Computed values

- a-InGaZnO₄ cooled at a rate of 270 × 10¹² K/s, O atom (bonded to 1 Ga and 3 Zn; 3.03 Å from the defect) at an O vacancy holding two H (charge +2; as one H on metal and a hydroxyl; the missing O was bonded to 1 In, 1 Ga and 2 Zn; nearest metals Ga at 1.8 Å, In at 2.1 Å, Zn at 2.4 Å, Zn at 2.5 Å and In at 3.5 Å): r2SCAN meta-GGA (remark: not checked against measurements; a learned potential made the glass; without the cell's charged background, about 0.2 eV higher per unit of positive charge; with the core hole its sign may differ) initial-state O 1s binding energy relative to the average for oxygen in the defect-free film 0.40 eV, O 1s binding energy shift in the initial-state approximation, relative to the same atom without the defect 0.16 eV